First-principles data

InGa2Al2As5(010) surface (space group Imm2) (film 8.1 angstroms in thickness) was studied in LDA, where its mean distance to the nearest neighbour equals 2.440 Å, its distance between the film's outermost nuclei equals 6.702 Å and its shortest distance between two atoms equals 2.400 Å.
The (11-20) surface of Ga2InSb3 (space group P3m1) (4.4 Å film) was studied in PBEsol, where its mean distance to the nearest neighbour equals 2.640 Å, its distance between the film's outermost nuclei equals 3.074 Å and its shortest distance between two atoms equals 2.605 Å.
Within PBE, Co2NiAl(100) surface (space group I4/mmm) (film 7.1 angstroms in thickness) is found to have a mean distance to the nearest neighbour of 2.440 Å, a distance between the film's outermost nuclei of 5.425 Å and a shortest distance between two atoms of 2.401 Å.
Within PBE, AgScS2(11-20) surface (space group R3m) (film 7.5 angstroms in thickness) is found to have a mean distance to the nearest neighbour of 2.436 Å, a distance between the film's outermost nuclei of 6.288 Å and a shortest distance between two atoms of 2.382 Å.
Within PBE, Ga3NAs2(100) surface (space group Imm2) (film 3.8 angstroms in thickness) is found to have a mean distance to the nearest neighbour of 2.067 Å, a distance between the film's outermost nuclei of 2.928 Å and a shortest distance between two atoms of 1.874 Å.
PdPtSbSn(11-20) surface (space group P3m1) (film 6.2 angstroms in thickness) was studied in PBEsol, where its mean distance to the nearest neighbour equals 2.632 Å, its distance between the film's outermost nuclei equals 4.210 Å and its shortest distance between two atoms equals 2.602 Å.
Fe3CoPtNi(010) surface (space group Amm2) (film 5.6 angstroms in thickness) was studied in PBE, where its mean distance to the nearest neighbour equals 2.502 Å, its distance between the film's outermost nuclei equals 3.800 Å and its shortest distance between two atoms equals 2.441 Å.
Within PBE, the (010) surface of TaTiO4 (space group Cmmm) (13.6 Å film) is found to have a mean distance to the nearest neighbour of 1.978 Å, a distance between the film's outermost nuclei of 12.98 Å and a shortest distance between two atoms of 1.867 Å.
Within PBEsol, the (110) surface of WMoSi4 (space group Cmme) (5.9 Å film) is found to have a mean distance to the nearest neighbour of 2.424 Å, a distance between the film's outermost nuclei of 5.362 Å and a shortest distance between two atoms of 2.332 Å.
A two-dimensional (2D) nanosheet of BiSb3Se2Te4 (space group Pm) (2-layer stack) was studied in PBE+D3(BJ), where its mean distance to the nearest neighbour equals 2.978 Å, its height between the outermost atoms equals 17.01 Å and its mean spacing of the layers equals 9.879 Å.
Within PBEsol, Ni2In3(10-10) surface (space group P-3m1) (film 7.5 angstroms in thickness) is found to have a mean distance to the nearest neighbour of 2.531 Å, a distance between the film's outermost nuclei of 6.255 Å and a shortest distance between two atoms of 2.456 Å.
TaTe4(110) surface (space group P4/mcc) (film 18.4 angstroms in thickness) was studied in PBEsol, where its mean distance to the nearest neighbour equals 2.837 Å, its distance between the film's outermost nuclei equals 17.77 Å and its shortest distance between two atoms equals 2.771 Å.